{"formula": "amorphous In-Ga oxide (In:Ga = 1:5)", "case": "O atom (bonded to 1 In and 2 Ga; 2.83 Å from the defect) at an O vacancy with one H 3.2 Å away (charge -1; as H on metal; the missing O was bonded to 3 Ga; the metals nearest to the vacant site are Ga at 1.6 Å, In at 1.8 Å, Ga at 2.1 Å, Ga at 3.1 Å and Ga at 3.4 Å)", "xc": "LAK on r2SCAN geometries", "remark": "such values missed their lab check; a learned potential made the glass; metals trap two of the electrons, and in HSE06 such forms are almost never as stable as charge +1", "quadrupole coupling C_Q of ¹⁷O [MHz]": -5.66}
{"formula": "amorphous gallium zinc oxide with an atomic Ga:Zn ratio of 1:5", "case": "O atom (bonded to 1 Ga and 2 Zn; to 1 Ga and 3 Zn without the defect; 2.71 Å from the defect) at an O vacancy (charge +2; the missing O was bonded to 1 Ga and 2 Zn; nearest metals Zn at 2.2 Å, Zn at 2.3 Å, Ga at 2.7 Å, Ga at 3.1 Å and Zn at 3.3 Å)", "xc": "r2SCAN", "remark": "such values missed their lab check; a learned potential made the glass; includes a lasting rearrangement of the glass", "quadrupole coupling C_Q of ¹⁷O [MHz]": 4.72, "field-gradient asymmetry η": 0.58}
{"formula": "amorphous gallium zinc oxide with an atomic Ga:Zn ratio of 1:2", "case": "O atom (bonded to 1 Ga and 2 Zn; 3.84 Å from the defect) at interstitial H (charge -1; as H on metal; nearest metals Ga at 1.6 Å, Zn at 2.9 Å, Zn at 3.1 Å, Ga at 3.2 Å and Zn at 3.4 Å)", "xc": "HSE06 on r2SCAN geometries", "remark": "such values missed their lab check; a learned potential made the glass; usually not the lowest form at this charge", "quadrupole coupling C_Q of ¹⁷O [MHz]": 4.47}
{"formula": "In2O3 in the amorphous phase", "case": "O atom (bonded to 3 In at 2.08 to 2.17 Å), defect-free, melt-quenched sample 6", "xc": "HSE06 on r2SCAN geometries", "remark": "such values missed their lab check; a learned potential made the glass", "quadrupole coupling C_Q of ¹⁷O [MHz]": 4.11}
{"formula": "amorphous InGaZnO_x (In/Ga/Zn molar ratio 1/4/1)", "case": "O atom (bonded to 2 Ga and 1 Zn; 2.67 Å from the defect) at interstitial H (charge -1; as H on metal; nearest metals Ga at 1.6 Å, Zn at 1.8 Å, Ga at 2.8 Å, Ga at 2.9 Å and In at 3.1 Å)", "xc": "r2SCAN", "remark": "such values missed their lab check; a learned potential made the glass; usually not the lowest form at this charge; includes a lasting rearrangement of the glass", "quadrupole coupling C_Q of ¹⁷O [MHz]": 6.35, "field-gradient asymmetry η": 0.76}
{"formula": "amorphous indium zinc oxide with an atomic In:Zn ratio of 5:1", "case": "O atom (bonded to 3 In at 2.05 to 2.21 Å), defect-free, melt-quenched sample 7", "xc": "HSE06 on r2SCAN geometries", "remark": "such values missed their lab check; a learned potential made the glass", "quadrupole coupling C_Q of ¹⁷O [MHz]": 3.50}
{"formula": "amorphous indium gallium oxide with an atomic In:Ga ratio of 2:1", "case": "O atom (bonded to 3 In and 1 Ga; 3.82 Å from the defect) at an O vacancy holding two H (charge +2; as one H on metal and a hydroxyl; the missing O was bonded to 1 In and 2 Ga; nearest metals Ga at 2.0 Å, Ga at 2.1 Å, In at 2.4 Å, In at 3.0 Å and Ga at 3.7 Å)", "xc": "LAK on r2SCAN geometries", "remark": "such values missed their lab check; a learned potential made the glass", "quadrupole coupling C_Q of ¹⁷O [MHz]": -3.55}
{"formula": "amorphous gallium zinc oxide with an atomic Ga:Zn ratio of 2:1", "case": "O atom (bonded to 1 Ga and 2 Zn at 1.81 to 1.95 Å), defect-free, melt-quenched sample 5", "xc": "r2SCAN", "remark": "such values missed their lab check; a learned potential made the glass", "quadrupole coupling C_Q of ¹⁷O [MHz]": 4.51, "field-gradient asymmetry η": 0.42}
{"formula": "amorphous Ga2O3", "case": "O atom (bonded to 3 Ga; 3.88 Å from the defect) at interstitial H (charge +1; as a hydroxyl; nearest metals Ga at 2.3 Å, Ga at 2.4 Å, Ga at 2.7 Å, Ga at 2.7 Å and Ga at 3.0 Å)", "xc": "r2SCAN", "remark": "such values missed their lab check; a learned potential made the glass", "quadrupole coupling C_Q of ¹⁷O [MHz]": 5.63, "field-gradient asymmetry η": 0.42}
{"formula": "amorphous In-Ga-Zn oxide (In:Ga:Zn = 1:2:1)", "case": "O atom (bonded to 3 Ga at 1.86 to 1.94 Å), defect-free, quenched sample 8", "xc": "r2SCAN", "remark": "such values missed their lab check; a learned potential made the glass", "quadrupole coupling C_Q of ¹⁷O [MHz]": 4.52, "field-gradient asymmetry η": 0.30}
{"formula": "amorphous indium zinc oxide with an atomic In:Zn ratio of 2:1", "case": "O atom (bonded to 2 In and 2 Zn; 3.32 Å from the defect) at an O vacancy (charge +2; the missing O was bonded to 4 In; nearest metals In at 2.1 Å, In at 2.3 Å, In at 2.5 Å, In at 2.6 Å and In at 3.3 Å)", "xc": "HSE06 on r2SCAN geometries", "remark": "such values missed their lab check; a learned potential made the glass", "quadrupole coupling C_Q of ¹⁷O [MHz]": 2.92}
{"formula": "amorphous InGaZnO_x (In/Ga/Zn molar ratio 3/1/1)", "case": "O atom (bonded to 3 In; 3.11 Å from the defect) at interstitial H (charge -1; as H on metal; nearest metals Zn at 1.6 Å, In at 2.3 Å, In at 2.6 Å, Zn at 3.7 Å and Ga at 3.7 Å)", "xc": "HSE06 on r2SCAN geometries", "remark": "such values missed their lab check; a learned potential made the glass; usually not the lowest form at this charge; includes a lasting rearrangement of the glass", "quadrupole coupling C_Q of ¹⁷O [MHz]": 4.29}
{"formula": "amorphous InGaZnO4", "case": "O atom (bonded to 1 In, 1 Ga and 2 Zn; 3.64 Å from the defect) at an O vacancy (charge +2; the missing O was bonded to 1 In, 1 Ga and 2 Zn; nearest metals Zn at 1.9 Å, Ga at 2.0 Å, Zn at 2.4 Å, In at 2.5 Å and Ga at 3.2 Å)", "xc": "HSE06 on r2SCAN geometries", "remark": "such values missed their lab check; a learned potential made the glass", "quadrupole coupling C_Q of ¹⁷O [MHz]": 1.87}
{"formula": "amorphous InGaZnO_x (In/Ga/Zn molar ratio 1/3/2)", "case": "O atom (bonded to 2 Ga and 1 Zn; 3.14 Å from the defect) at an O vacancy (charge +2; the missing O was bonded to 3 Ga; nearest metals Ga at 1.9 Å, Ga at 2.1 Å, Ga at 2.4 Å, Ga at 3.3 Å and Ga at 3.3 Å)", "xc": "HSE06 on r2SCAN geometries", "remark": "such values missed their lab check; a learned potential made the glass; includes a lasting rearrangement of the glass", "quadrupole coupling C_Q of ¹⁷O [MHz]": 5.70}
{"formula": "amorphous indium gallium oxide with an atomic In:Ga ratio of 1:1", "case": "O atom (bonded to 1 In and 2 Ga at 1.82 to 2.15 Å), defect-free, melt-quenched sample 5", "xc": "HSE06 on r2SCAN geometries", "remark": "such values missed their lab check; a learned potential made the glass", "quadrupole coupling C_Q of ¹⁷O [MHz]": 5.41}
{"formula": "amorphous In-Ga-Zn oxide (In:Ga:Zn = 2:1:3)", "case": "O atom (bonded to 3 In and 1 Ga at 1.87 to 2.23 Å), defect-free, quenched sample 3", "xc": "HSE06 on r2SCAN geometries", "remark": "such values missed their lab check; a learned potential made the glass", "quadrupole coupling C_Q of ¹⁷O [MHz]": 3.56}